Formula; Space group; Case; Functional; Remark; Result
Cd5(SH)S4Br; Pmn21; -; HSE06+D3; -; "calculated Eg (direct) 2.36 eV; bandgap calculated with spin–orbit coupling (SOC) 2.34 eV; density 4.85 g/cm³; energy relative to competing phases 14 meV/atom"
Mn2Si4O11; P-1; -; r²SCAN+U+rVV10; -; exfoliation energy normalised by in-plane area 13.7 meV/Å²
tetragonal TiTa3Al8; P4/mmm; -; r2SCAN; the magnetic order is undecided; total magnetic moment per atom 0.02 μB per atom
tetragonal Zn3BeTe4; I-42m; -; r²SCAN+rVV10; -; formation energy -0.51 eV/atom
As2O3; Pccn; F on O's site; derived from HSE06, and from the study of a defect (r²SCAN+rVV10, against HSE06's band edges, with one trapped carrier's self-interaction removed); -; ionized donor formation energy with the Fermi level at the conduction band minimum 2.58 eV
tetragonal Mg2CdF6; P42/mnm; -; r2SCAN; -; average volume per atom 12.2 Å3/atom
monoclinic Sr9Y2Bi2Se9; C2/m; -; r2SCAN; -; B0 45 GPa
trigonal CoNb2S6; P-3m1; -; r²SCAN+rVV10; the magnetic order is undecided; "largest atomic magnetic moment 0.41 μ_B; volume magnetization μ0M 0.00 T; absolute value of the spin polarization at EF 0.00 %; lowest energy among non-FM spin configurations, referenced to FM -1 meV per magnetic atom"
SnTa3S6; P6322; -; r²SCAN+rVV10; -; "density 6.81 g/cm³; E_coh 5.84 eV/atom; density of states at the Fermi energy 0.259 per eV per atom"
orthorhombic Ir7Ga8; Pmmm; -; r2SCAN; -; total magnetic moment per atom 0.00 μB per atom
monoclinic MgTi36InSi16N18; Pm; -; r2SCAN; -; total magnetic moment per atom 0.00 μB per atom
orthorhombic YInAl2O6; Pmc21; -; DD-RSH-CAM with spin-orbit coupling; -; calculated DD-RSH-CAM direct–fundamental gap difference Eg,dir − Eg 0.07 eV